Calculated properties

HSE06 hybrid DFT run on Rb₂PdH₆ [Fm-3m] finished: calculated band gap = 4.50 eV
GGA-PBE run on K₃Ba₅Au₁₀Sn₂ [R-3m], spin-restricted finished: calculated band gap = 0.00 eV
GGA-PBE run on WAs [P4/nmm] finished: calculated band gap = 0.00 eV
HSE06 hybrid DFT run on KAlSbH [P3m1] finished: calculated band gap = 2.40 eV